Simulation summary

Formula & System & Theory & Remark & Result \\
\hline
amorphous Ta2O5 with 4.7 OH per nm², carrying the product of O-H* + Ru(dmpd)2 → O-Ru(dmpd)* + Hdmpd & H2 adsorbed, 1.27 nm² cell & transition-state theory on rev-vdW-DF2//r2SCAN+rVV10 & not checked against measurements; one patch of a glass that a learned potential made; the precursor's own reaction is doubtful; the reference surface relaxed to a lower form; the slab has a lower form & log10 of the rate constant of molecular desorption in s⁻¹ (150 °C) 12.6 \\
bare Ru(0001) & reaction RuO4 → RuO3* + O* at a full inhibitor layer of butylphosphonic acid (bound by BuPO3H2 → PC4H10O3* + ½ H2; 5.7 per nm²), less one molecule per cell,, 1.57 nm² cell, gas at 10 Pa & transition-state theory on optB88-vdW//r2SCAN+rVV10 & not checked against measurements; from a constrained structure, not a true saddle; other bonds change too; the adsorbed precursor is ionized, so this holds only at about one per cell; the rate leaves out the wait in a deeper state, so may be far too fast; the reference layer relaxed to a lower form; the top is only an upper limit; the top may be a constrained point on the way into the layer; with estimated vibrations & Arrhenius activation energy of the reaction from the adsorbed state (250 °C) 0.10 eV \\
amorphous SiO2 surface with an OH density of 4.1 nm⁻² & reaction O-H* + Mo(MeCp)(CO)2(NO) → O-Mo(CO)2(NO)* + MeCpH (Mo(MeCp)(CO)2(NO) = dicarbonyl(methylcyclopentadienyl)(nitrosyl)molybdenum) at a full inhibitor layer of acetic acid (bound by AcOH + OH* → C2H3O2* + H2O; 3.4 per nm²), supercell area of 1.45 nm² & ωB97M-V//r2SCAN+rVV10 & not checked against measurements; one patch of a glass that a learned potential made; the slab has a lower form & transition-state energy (relative to the separated reactants) 2.02 eV; activation barrier (from the adsorbed state) 2.82 eV; shift of the transition-state energy by the inhibitor (inhibited less uninhibited surface, each at its best site) 1.29 eV; reaction energy (from the separated reactants to the adsorbed products) 0.31 eV; reaction energy (from the separated reactants to the separated products) 0.96 eV \\
bare (110) face of tungsten & MoCl5 adsorbed on a full inhibitor layer of aniline (bound by aniline → C6H6N* + ½ H2; 2.7 per nm²), supercell area of 1.48 nm² & transition-state theory on rev-vdW-DF2//r2SCAN+rVV10 & not checked against measurements; the inhibitors move aside, over an unknown barrier; with estimated vibrations & Arrhenius activation energy of molecular desorption (400 °C) 3.30 eV; log10 of the rate constant of molecular desorption in s⁻¹ (250 °C) -13.2; log10 of the rate constant of molecular desorption in s⁻¹ (400 °C) -6.1; log10 of the rate constant of molecular desorption in s⁻¹ (550 °C) -1.6 \\
amorphous Al2O3 surface with an OH density of 7.2 nm⁻² & reaction O-H* + InCp → O-In* + CpH (InCp = (cyclopentadienyl)indium) at a full inhibitor layer of aniline (bound by aniline + OH* → C6H6N* + H2O; 4.5 per nm²), less one molecule per cell,, at a gas pressure of 10 Pa, in a 1.11 nm² simulation cell & transition-state theory on r2SCAN+rVV10 & not checked against measurements; one patch of a glass that a learned potential made; the slab has a lower form; with estimated vibrations & log10 of the net rate per site in s⁻¹, ignoring competing reactions (150 °C) -6.0; log10 of the net rate per site in s⁻¹, ignoring competing reactions (250 °C) -4.9; log10 of the net rate per site in s⁻¹, ignoring competing reactions (350 °C) -4.0 \\
amorphous HfO2 surface with an OH density of 6.7 nm⁻² & reaction HfCl4 → HfCl3* + Cl* at a full inhibitor layer of octylphosphonic acid (bound by OctPO3H2 + OH* → PC8H17O3* + H* + H2O; 5.0 per nm²), at a gas pressure of 10 Pa, in a 1.19 nm² simulation cell & transition-state theory on r2SCAN+rVV10 & not checked against measurements; from a constrained structure, not a true saddle; one patch of a glass that a learned potential made; the reference layer relaxed to a lower form; with estimated vibrations & log10 of the prefactor of the reaction from the adsorbed state in s⁻¹ (250 °C) 11.0; log10 of the rate constant of the reaction from the adsorbed state in s⁻¹ (250 °C) -19.8 \\
clean TiN(100) surface & reaction Mo(CO)6 → Mo(CO)5* + CO* at a full inhibitor layer of acetylacetone (enol) (bound by Hacac → C5H7O2* + ½ H2; 3.4 per nm²), less one molecule per cell,, at a gas pressure of 10 Pa, in a 1.78 nm² simulation cell & transition-state theory on optB88-vdW//r2SCAN+rVV10 & not checked against measurements; the top may be a constrained point on the way into the layer; with estimated vibrations & Arrhenius activation energy of the reaction from the adsorbed state (250 °C) 0.47 eV; log10 of the rate constant of the reaction from the adsorbed state in s⁻¹ (250 °C) 6.1; log10 of the reverse rate constant in s⁻¹ (250 °C) 11.7; log10 of the forward rate per site in s⁻¹, ignoring the reverse reaction (250 °C) -2.2 \\
clean tungsten-terminated WC(0001) & tricarbonyl(trimethylenemethane)ruthenium adsorbed on a full inhibitor layer of aniline (bound by aniline → C6H6N* + ½ H2; 3.4 per nm²), less one molecule per cell,, supercell area of 0.88 nm² & r2SCAN+rVV10 & not checked against measurements; the layer has a lower form & molecular adsorption energy (negative if bound) -1.76 eV \\
clean c-TaN(100), distorted & reaction Mo(PhEt)2 → C16H19Mo* + H* (by C-H scission, on the surface's metal atoms; Mo(PhEt)2 = bis(ethylbenzene)molybdenum), at a gas pressure of 10 Pa, in a 1.54 nm² simulation cell & transition-state theory on r2SCAN+rVV10 & this method missed its lab check on sticking probabilities; a higher saddle may lie on the way; a structure isn't fully relaxed; the ideal slab's distortion is peculiar to this cell & log10 of the reverse rate constant in s⁻¹ (250 °C) -2.5; log10 of the reaction probability per collision (250 °C) 0.0 \\
amorphous WO3 surface bearing 4.1 OH groups per square nanometer, a model of the native oxide on W metal & reaction C5H13O2Si* + H2O → C5H14O3Si + H* at a full inhibitor layer of trimethoxy(propyl)silane (bound by Si(nPr)(OMe)3 + H* → SiC5H13O2* + CH4O; 2.0 per nm²), at a gas pressure of 10 Pa, in a 1.46 nm² simulation cell & transition-state theory on r2SCAN+rVV10 & this method missed its lab check on layers' densities and losses; one patch of a glass that a learned potential made & log10 of the rate constant of desorption of the gaseous product in s⁻¹ (250 °C) 9.1; log10 of the reaction probability per collision (250 °C) -10.3 \\
bare Cu(111) & reaction C2H5S* → C2H5* + S* at a full inhibitor layer of diethyl disulfide (bound by Et2S2 → 2 C2H5S*; 2.7 per nm²), 1.48 nm² cell & transition-state theory on rev-vdW-DF2//r2SCAN+rVV10 & r2SCAN+rVV10 missed its lab check on layers' densities and losses; with estimated vibrations & Arrhenius activation energy of the forward reaction (250 °C) 1.11 eV; log10 of the rate constant of the forward reaction in s⁻¹ (250 °C) 2.4; log10 of the forward rate per site in s⁻¹, ignoring the reverse reaction (250 °C) 2.4 \\
OH/H-terminated Si0.5Ge0.5(100) (Si-OH and Ge-H on every dimer, alternating from side to side along the row) & Mo(CO)6 adsorbed, supercell area of 1.22 nm² & r2SCAN+rVV10 & one random arrangement of the alloy & shortest distance from the molecule's O to the surface's H 2.26 Å \\
(2×1)-O/Mo(110) with 1/2 ML of O at 3-fold sites & tetrakis(ethylmethylamido)hafnium adsorbed, supercell area of 1.12 nm² & transition-state theory on rev-vdW-DF2//r2SCAN+rVV10 & not checked against measurements; crowded by its periodic images & Arrhenius activation energy of molecular desorption (250 °C) 2.19 eV; log10 of the rate constant of molecular desorption in s⁻¹ (150 °C) -2.0; log10 of the rate constant of molecular desorption in s⁻¹ (250 °C) 3.0; log10 of the rate constant of molecular desorption in s⁻¹ (350 °C) 6.4; log10 of the rate constant of molecular desorption in s⁻¹ (450 °C) 8.8 \\
bare (0001) face of cobalt & bis(ethylcyclopentadienyl)ruthenium adsorbed on a full inhibitor layer of butylphosphonic acid (bound by BuPO3H2 → PC4H10O3* + ½ H2; 5.4 per nm²), less one molecule per cell,, at a gas pressure of 10 Pa, in a 1.47 nm² simulation cell & transition-state theory on rev-vdW-DF2//r2SCAN+rVV10 & not checked against measurements; with estimated vibrations & log10 of the equilibrium fractional coverage by the intact molecule, ignoring reactions (250 °C) -8.6 \\
hydroxylated wurtzite ZnO(0001) (5.6 bridging OH/nm²) & reaction O-H* + RuCp2 → O-Ru(C5H5)* + CpH (RuCp2 = bis(cyclopentadienyl)ruthenium), supercell area of 1.08 nm² & rev-vdW-DF2//r2SCAN+rVV10 & not checked against measurements; the polar slab has an unscreened field & reaction energy (from the separated reactants to the adsorbed products) 0.68 eV; reaction energy (from the separated reactants to the separated products) 1.43 eV; desorption energy of the gaseous product 0.75 eV \\
NH2- and H-passivated Si(100)-(2×1) with one of each on every dimer and the NH2 groups lined up on a single side of the row & MoO2Cl2 adsorbed on a full inhibitor layer of butanethiol (bound by BuSH + NH2* → C4H9S* + NH3; 3.4 per nm²), supercell area of 1.18 nm² & r2SCAN+rVV10 & not checked against measurements & molecular adsorption energy (negative if bound) -0.41 eV \\
OH-terminated wz-CoO(0001), 5.7 bridge-bonded OH per nm², a model for cobalt's native oxide & reaction [C4H9O3P]H* + HfCl4 → [C4H9O3P]HfCl3* + HCl at a full inhibitor layer of butylphosphonic acid (bound by BuPO3H2 → PC4H10O3* + H*; 2.8 per nm²), at a gas pressure of 10 Pa, in a 1.40 nm² simulation cell & transition-state theory on optB88-vdW//r2SCAN+rVV10 & not checked against measurements; a chelated product may be lower; from a constrained structure, not a true saddle; the rate leaves out the wait in a deeper state, so may be far too fast; the top is only an upper limit; the top may be a constrained point on the way into the layer; this method nearly closes the oxide's gap; with estimated vibrations & log10 of the reverse rate constant in s⁻¹ (250 °C) 3.6 \\
amorphous MoO3 with 4.1 OH per nm² (a model of molybdenum's native oxide) & reaction O-H* + MoO2Cl2 → O-MoO2Cl* + HCl at a full inhibitor layer of pyridine (bound by pyridine → C5H4N* + H*; 2.0 per nm²), less one molecule per cell,, 1.46 nm² cell, gas at 10 Pa & transition-state theory on r2SCAN+rVV10 & not checked against measurements; a structure isn't fully relaxed; one patch of a glass that a learned potential made; with estimated vibrations & Arrhenius activation energy of desorption of the gaseous product (400 °C) 0.53 eV; log10 of the prefactor of desorption of the gaseous product in s⁻¹ (400 °C) 16.8; log10 of the rate constant of desorption of the gaseous product in s⁻¹ (400 °C) 12.9 \\
hydroxylated monoclinic ZrO2(-111), with 4.5 bridging OH per nm², carrying the product of O-H* + Ru(PhEt)(Et-chd) → O-Ru(PhEt)(Et-chd·H)* & reaction Ru(PhEt)(Et-chd·H)* + H2 → Ru(Et-chd·H)(H2)* + PhEt (with further changes of bonds, with the co-reactant's H-H bond parted), supercell area of 1.33 nm² & r2SCAN+rVV10 & not checked against measurements; other bonds change too & reaction energy (from the separated reactants to the adsorbed products) -0.45 eV; reaction energy (from the separated reactants to the separated products) 0.29 eV; desorption energy of the gaseous product 0.73 eV \\
bare C54-TiSi2(001) & MoCl5 adsorbed on a full inhibitor layer of 3-hexyne (bound by hexyne → C6H9* + H*; 2.6 per nm²), less one molecule per cell,, 1.57 nm² cell & transition-state theory on r2SCAN+rVV10 & not checked against measurements; the slab has a lower form; with estimated vibrations & Arrhenius activation energy of molecular desorption (400 °C) 6.00 eV; log10 of the prefactor of molecular desorption in s⁻¹ (400 °C) 19.4; log10 of the rate constant of molecular desorption in s⁻¹ (250 °C) -38.5; log10 of the rate constant of molecular desorption in s⁻¹ (400 °C) -25.6; log10 of the rate constant of molecular desorption in s⁻¹ (550 °C) -17.4 \\
amorphous TiO2 with 4.1 OH per nm², carrying the product of Ru(acac)2(CO)2 → Ru(acac)2(CO)* + CO & reaction Ru(acac)2(CO)* + H2 → RuH(acac)(CO)* + Hacac, supercell area of 1.46 nm² & HSE06-D3(BJ)//r2SCAN+rVV10 & not checked against measurements; one patch of a glass that a learned potential made & activation barrier (from the adsorbed state) 0.86 eV; transition-state energy (relative to the separated reactants) 0.76 eV; reaction energy (from the separated reactants to the adsorbed products) 0.72 eV; reaction energy (from the separated reactants to the separated products) 1.20 eV; desorption energy of the gaseous product 0.47 eV \\
amorphous Si3N4 surface with 4.3 NH2 nm⁻² and 4.3 NH nm⁻² & reaction N-[C6H12BO2]* + Hf(NMe2)4 → N-Hf(NMe2)3* + [C6H12BO2]NMe2 (Hf(NMe2)4 = tetrakis(dimethylamido)hafnium) at a full inhibitor layer of pinacolborane (bound by HBpin + H* → BC6H12O2* + H2; 1.7 per nm²), less one molecule per cell,, at a gas pressure of 10 Pa, in a 1.16 nm² simulation cell & transition-state theory on HSE06-D3(BJ)//r2SCAN+rVV10 & not checked against measurements; crowded by its periodic images; its edge-sharing tetrahedra may be unusually reactive; one patch of a glass that a learned potential made; the slab has a lower form; with estimated vibrations & log10 of the net rate per site in s⁻¹, ignoring competing reactions (150 °C) -23.4; log10 of the net rate per site in s⁻¹, ignoring competing reactions (250 °C) -20.4; log10 of the net rate per site in s⁻¹, ignoring competing reactions (350 °C) -18.4 \\
bare CoSi2(111) slab with a Si-Co-Si top trilayer & reaction Hf(NMe2)4 → C8H23HfN4* + H* (by C-H scission; Hf(NMe2)4 = tetrakis(dimethylamido)hafnium) at a full inhibitor layer of (dimethylamino)trimethylsilane (bound by SiMe3(NMe2) → SiC5H14N* + H*; 2.7 per nm²), less one molecule per cell,, supercell area of 1.10 nm² & rev-vdW-DF2//r2SCAN+rVV10 & not checked against measurements & transition-state energy (relative to the separated reactants) 0.60 eV; activation barrier (from the adsorbed state) 1.69 eV; shift of the transition-state energy by the inhibitor (inhibited less uninhibited surface, each at its best site) 2.52 eV; reaction energy (from the separated reactants to the adsorbed products) -0.16 eV \\